Simulation summary

r2SCAN gives the (213) facet of Pr2AuP3 (space group #62) a vacuum work function of 4.07 eV.
r2SCAN gives the (101) facet of CeIrGe (space group #62) a vacuum work function of 2.64 eV.
r2SCAN+rVV10 predicts that the (102) facet of Sc3Cu2Ag (space group #123) has a vacuum work function of 3.60 eV.
r2SCAN predicts that the (110) facet of La2Al3Si (space group #25) has a vacuum work function of 3.62 eV.
r2SCAN gives the (013) facet of TiCuGe (space group #62) a vacuum work function of 4.34 eV.
r2SCAN+rVV10 predicts that the (121) facet of La3B2N4 (space group #71) has a vacuum work function of 1.77 eV.
r2SCAN predicts that the (210) facet of beta-PdCu has a vacuum work function of 4.82 eV.
r2SCAN gives the (01-14) facet of Mg5NbRh6 (space group #164) a vacuum work function of 4.34 eV.
r2SCAN+rVV10 predicts that the (20-3) facet of Te3Se (space group #12) has a vacuum work function of 5.01 eV.
r2SCAN gives the (11-20) facet of Mg2TiIr3 (space group #164) a vacuum work function of 4.54 eV.
r2SCAN gives the (110) facet of Heusler Ni2NbSn (spin polarization neglected) a vacuum work function of 4.62 eV.
r2SCAN predicts that the (10-13) facet of HfTi2N (space group #194) has a vacuum work function of 4.02 eV.
r2SCAN gives the (0001) facet of NiRh3Cd2 (space group #166) (spin polarization neglected) a vacuum work function of 3.92 eV.
r2SCAN+rVV10 predicts that the (110) facet of ScTiGe4 (space group #38) has a vacuum work function of 4.23 eV.
RPBE predicts that the (103) facet of FeCo4Al3 (space group #123) has a vacuum work function of 4.43 eV.
r2SCAN gives the (11-20) facet of HfTiAl (space group #194) a vacuum work function of 4.41 eV.